At the PBE level, HfSmSi (space group I4/mmm, tetragonal) (under 4 GPa) shows a net magnetic moment of 2.09 μB per atom. According to TPSS, Cr4CN3 (space group Cmmm) has a net magnetic moment of 0.94 μB per atom. According to PBE, Co₃WSc₉P (space group P6₃/mmc, hexagonal) has a net magnetic moment of 0.00 μB per atom. According to LDA, Hf2TaTiO8 (space group Pmm2) has a net magnetic moment of 0.06 μB per atom. At the PBE level, HfVS₄ (space group P2/m, monoclinic) shows a net magnetic moment of 0.17 μB per atom. According to PBEsol, Co3Ag (space group P-6m2) (on the lattice of Co3Pd) has a net magnetic moment of 1.18 μB per atom. According to LDA (VWN), Ni₂Pt₃MnRu₂ (space group Cmmm, orthorhombic) has a net magnetic moment of 0.29 μB per atom. At the PBE level, NiFeO₂ (space group P3m1, trigonal) (biaxially strained by -2.4% in the (0001) plane) (remark: doubtful) shows a net magnetic moment of 1.33 μB per atom.